PBEsol ΔSCF on r2SCAN+rVV10 geometries run on (101) face of alpha-cristobalite SiO2 with 2.4 O-bound trimethylsilyl groups and 2.4 OH groups per square nanometre, F atom (in F2N; bonded to N; one of 2 alike) of reacted NF3 (split into CH3F2N (with CH3 from the slab, with no bond to the surface) and F (on Si)), adsorbed at a surface density of 0.61 × 10¹⁴ per cm² (remark: its lab check passed, but had no case like this; one of several forms of this termination; other products may be lower) finished: core-level F 1s binding energy (from the vacuum level of the adsorbate-free surface, calibrated to one measured line) = 691.56 eV
HSE run on 4H-SiC [P63mc], Bi on Si's site next to a vacancy of Si, in the lowest form on its migration path (remark: a rival form or path lies close; not checked against measurements) finished: relaxation volume (charge -2, Fermi level at the valence band top) = 5.6 Å³, relaxation volume (charge -2, Fermi level at the conduction band bottom) = 4.8 Å³
transition-state theory on HSE06-D3(BJ)//r2SCAN+rVV10 run on amorphous InGaZnO4 with 6.9 OH per nm², reaction O-H* + O-SiH2Cl* → (O)2SiH2* + HCl (later ligand exchange; following O-H* + SiH2Cl2 → O-SiH2Cl* + HCl; the grafted Si is bonded to one O of the surface), 1.16 nm² cell (remark: r2SCAN+rVV10 missed its lab check on barriers; may be largely strain; one patch of a glass that a learned potential made) finished: log10 of the rate constant of crossing the barrier in s⁻¹ (100 °C) = 2.3, log10 of the rate constant of crossing the barrier in s⁻¹ (200 °C) = 4.2, log10 of the rate constant of crossing the barrier in s⁻¹ (300 °C) = 5.3, log10 of the rate constant of crossing the barrier in s⁻¹ (400 °C) = 6.2
binary-encounter-Bethe (BEB) theory on Hartree-Fock orbitals with an ωB97M-V threshold run on gaseous WHF4, name: tetrafluorohydridotungsten (remark: not checked against measurements; Hartree-Fock's electronic state may differ from DFT's) finished: peak total electron-impact ionization cross section = 7.69 Å², electron energy at the peak of the ionization cross section = 116 eV
HSE run on zincite (zinc oxide), diffusion of interstitial Sn, path: the lowest for long-range travel within one plane, charge +2 (remark: not checked against measurements) finished: migration barrier = 1.04 eV
r2SCAN+rVV10 run on substrate-free HfO2 film with a thickness of 6 cation layers, cut parallel to the (001) plane of the polar Pca21 crystal, c as the polar axis, biaxial strain of -3%, no adsorbates, positive and negative faces defined by the unrelaxed slab's polarization (remark: not checked against measurements; the film left that phase as it relaxed, and what it became depends on the search) finished: mean cation Bader charge in cation layer 1 (counted from the polarization's positive face) = 2.58 e, mean cation Bader charge in cation layer 2 (counted from the polarization's positive face) = 2.65 e, mean cation Bader charge in cation layer 3 (counted from the polarization's positive face) = 2.65 e, mean cation Bader charge in cation layer 4 (counted from the polarization's positive face) = 2.65 e, mean cation Bader charge in cation layer 5 (counted from the polarization's positive face) = 2.65 e, mean cation Bader charge in cation layer 6 (counted from the polarization's positive face) = 2.58 e
harmonic transition-state theory on optB88-vdW//rev-vdW-DF2 run on direct dissociation of CI* to adsorbed C and adsorbed I over Ru(0001) (remark: the same calculation in rev-vdW-DF2 missed its lab check on barriers; no saddle was found on the path) finished: log10 of the forward rate constant in s⁻¹ (200 °C) = 13.0, log10 of the forward rate constant in s⁻¹ (300 °C) = 13.1, log10 of the forward rate constant in s⁻¹ (400 °C) = 13.1, log10 of the backward rate constant in s⁻¹ (300 °C, per site at unit coverages) = -2.5
harmonic transition-state theory on RPBE//rev-vdW-DF2 run on the reaction SiClCH3* → CH3* + SiCl* on Si-terminated tetragonal MoSi2(112) finished: log10 of the forward rate constant in s⁻¹ (200 °C) = -1.2, log10 of the forward rate constant in s⁻¹ (300 °C) = 1.2, log10 of the forward rate constant in s⁻¹ (400 °C) = 2.9
PBEsol ΔSCF on r2SCAN+rVV10 geometries run on clean Cu(111), Br atom (in Br3Si; bonded to Si) of reacted SiBr4 (split into Br3Si (on Cu) and Br (on Cu)), adsorbed at a surface density of 1.14 × 10¹⁴ per cm² (remark: its lab check passed, but had no case like this; other products may be lower) finished: core-level Br 3d5/2 binding energy (from the Fermi level, calibrated to one measured line) = 69.12 eV
scalar-relativistic r2SCAN run on isolated system of one neutral potassium atom and one neutral tin atom, lowest electronic state identified finished: highest occupied orbital energy (0.25 Å apart) = -1.88 eV, highest occupied orbital energy (0.3 Å apart) = -2.79 eV, highest occupied orbital energy (0.35 Å apart) = -2.73 eV, highest occupied orbital energy (0.4 Å apart) = -2.50 eV, highest occupied orbital energy (0.45 Å apart) = -2.29 eV, highest occupied orbital energy (0.5 Å apart) = -3.22 eV
PBEsol on rescaled r2SCAN geometries run on molybdenum (Mo) [Im-3m], P_i, at 1 bar P2, assuming no compound formation (remark: not checked against measurements) finished: log10 of the solubility in P atoms per host atom (100 °C) = -41.1, log10 of the solubility in P atoms per host atom (400 °C) = -24.8, log10 of the solubility in P atoms per host atom (800 °C) = -17.3
r²SCAN run on an extra Cu atom in amorphous SiOₓ with x = 1.75, charge 0, mean over cells' lowest sites (remark: the glass is a bond-switching model) finished: net spin moment = 1 μB
HSE06-D3//r2SCAN+rVV10 run on SiMe3(NMe2) adsorbed on amorphous Si3N4 with 4.3 NH2 and 4.3 NH per nm², non-dissociative adsorption, θ = 0.86 nm⁻² (remark: not checked against measurements; one small patch, and a learned potential made the glass; the surface is metastable, as it has a lower form) finished: adsorption energy (negative if bound) = -0.76 eV
r²SCAN run on zinc blende AlN with Sc on 25% of the cation sites, stress-free, one quasi-random Al36Sc12N48 cell (remark: not checked against measurements) finished: energy relative to the wurtzite phase = 98.9 meV per formula unit
r2SCAN ΔSCF on r2SCAN+rVV10 geometries run on (2×1)-reconstructed Si(100) surface with one Si–OH and one Si–H per dimer, all Si–OH on the same side of the row, C atom (in C6H10; bonded to 2 H and 2 C; one of 2 alike) of reacted 3-hexyne (inserted into a surface Si-Si bond), adsorbed at a surface density of 0.85 × 10¹⁴ per cm² (remark: not checked against measurements; other products may be lower) finished: core-level C 1s binding-energy shift (relative to C bonded to 2 H and 2 C in gaseous hexyne) = -1.96 eV, initial-state part of the C 1s shift (relative to C bonded to 2 H and 2 C in gaseous hexyne) = -0.14 eV, final-state (screening) part of the C 1s shift (relative to C bonded to 2 H and 2 C in gaseous hexyne) = -1.82 eV
r²SCAN run on non-crystalline Ga-Zn oxide of metal composition Ga:Zn = 1:2, O atom (bonded to 1 Ga and 2 Zn; 3.03 Å from the defect) at an O vacancy (charge 0; the missing O was bonded to 2 Ga and 2 Zn; nearest metals Ga at 1.6 Å, Ga at 1.7 Å, Zn at 2.6 Å, Zn at 2.8 Å and Zn at 3.3 Å) (remark: such values missed their lab check; a learned potential made the glass; includes a lasting rearrangement of the glass) finished: quadrupole coupling C_Q of ¹⁷O = 4.57 MHz, field-gradient asymmetry η = 0.63